Calculated properties

* tetragonal Ti2WB2 (titanium tungsten boride) (P4/mbm, No. 127): DFT-HSE06 lowest optical phonon at the zone centre (negative if imaginary) 154.0 cm⁻¹
* tetragonal LaO2TeY (I4mm, No. 107), -1.6% biaxial strain in the (001) plane: DFT-HSE06 mean electron effective mass 2.89 m_e
* Na2LaScTe4 (P2/m), on the lattice of Na2YScTe4: DFT-HSE06 calculated smallest direct gap 1.464 eV
* monoclinic C5H13Cl3N2Mg (P21, No. 4): r2SCAN+D3(BJ) (remark: doubtful) hole mass (harmonic mean over directions) 5.416 m_e
* hexagonal LiS (lithium persulfide) (P63/mmc, No. 194), +1.5% biaxial strain in the (0001) plane: DFT-HSE06 volume 16.7 Å³/atom
* hexagonal Mn5Si3 (manganese silicide) (P63/mcm, No. 193), +1% biaxial strain in the (0001) plane, other dimensions held: PET-MAD-S 1.6 (machine-learned potential) energy relative to the unstrained cell 4.182 meV/atom, mean in-plane stress, positive in tension 6.017 GPa
* orthorhombic C2H6Cl5TaSe (Cmc21, No. 36): SevenNet-0+D3(BJ) (machine-learned potential) volume 17.3 Å³/atom
* hexagonal ZrNi2Si (zirconium nickel silicide) (P63/mmc, No. 194): PBEsol+DMFT largest lasting moment of a d shell in the paramagnet 0.076 μB, largest instantaneous moment of a d shell 1.016 μB, mass enhancement of the quasiparticles 1.185
* trigonal Cs2TaI6 (cesium tantalum iodide) (P-3m1, No. 164): PBEsol+SOC density of states within about 0.2 eV of the Fermi level 0.878 states/eV per atom
* NiTi (P31m), -1% uniaxial strain along [0001]: DFT-r2SCAN spin polarisation near the Fermi level 22.19 %, largest spin moment on one atom 0.375 μB
* tetragonal ordered IrIn0.2Al0.8 (P4/mmm, No. 123): DFT-PBEsol elastic constant C33 337.8 GPa, elastic constant C44 108.1 GPa, Poisson's ratio (Hill average) 0.294, longitudinal speed of sound in a polycrystal 5.197 km/s, transverse speed of sound in a polycrystal 2.805 km/s, elastic Debye temperature 386.6 K
* Zr3CrSe8 (P-3m1): rev-vdW-DF2 formation energy -1.10 eV/atom